r2SCAN on HSE06 geometries gives substitutional Tc on the Ti site in rutile TiO2 (P42/mnm) (charge +2, spin 1/2, about C2 symmetry, nucleus: Ti with 6 O at 1.87 to 2.04 Å, 3.04 Å from the atom with the most spin, mean of 2 alike) (remark: not checked against measurements) an e²qQ/h of ⁴⁷Ti of -15.9 MHz.